At the DFT (r2SCAN) level, triclinic In₄B₂As₅P (P1, no. 1) (remark: doubtful: it includes the strain energy of another functional's geometry) shows a formation energy of -0.13 eV/atom. At the DFT (r2SCAN) level, orthorhombic Cs₂Pt₃S₄ (Fmmm, no. 69) (remark: doubtful) shows an average electron effective mass of 1.08 mₑ.